Calculated properties

| Formula | Symmetry | Case | Method | Remark | Result |
|---|---|---|---|---|---|
| TiMo2 | Fmmm | - | GGA-PBE | - | volume per atom 15.9 Å³/atom |
| Ag3In3Sn2 | Pmm2 | under 4 GPa | GGA-PBE | - | unit cell dimension a 4.541 Å; unit cell dimension b 6.154 Å; unit-cell parameter c 6.413 Å; crystal density 8.391 g cm⁻³; average distance from each atom to its closest neighbor 2.922 Å |
| TiSi2O6 | C222 | P2 site ordering, fraction of unlike pairs = 67% | DFT-LDA | - | crystal density 2.390 g cm⁻³; average distance from each atom to its closest neighbor 1.634 Å; unit cell dimension a 5.347 Å; unit cell dimension b 8.928 Å; unit-cell parameter c 11.64 Å |
| CuAu-ordered GaInSb2 | - | - | GGA-PBEsol | - | unit cell dimension a 4.459 Å; unit-cell parameter c 6.346 Å; crystal density 5.634 g cm⁻³; average distance from each atom to its closest neighbor 2.706 Å |
| Lu4AlNbO10 | Cc | (001)-plane biaxial strain: +4.5% | GGA-PBE | - | mean in-plane stress σ_∥ (positive = tensile) 5.189 GPa |
| CdMoCl6 | R-3m | - | rev-vdW-DF2 | - | volume per atom 31.8 Å³/atom |
| L12 Ag3Au | Pm-3m | - | GGA-PBEsol | doubtful: it includes the strain energy of another functional's geometry | formation enthalpy -0.02 eV/atom |
| La4CuAlO8 | C2/m | (010)-plane biaxial strain: +1.2% | GGA-PBEsol | doubtful | average electron effective mass 1.58 m₀ |